First-principles data

Calculations on a (110) slab of tetragonal Ir2PtNiAl4 in P4mm, No. 99 (slab thickness = 4.2 Å) with MACE-MPA-0 (machine-learned potential) yield a surface energy of 1.71 J/m².
Calculations on a (110) slab of monoclinic Sc4Ni2GaGe4 in C2/m, No. 12 (slab thickness = 7.6 Å) with HSE12s (remark: doubtful: it includes the strain energy of another functional's geometry) yield a surface energy of 1.82 J/m².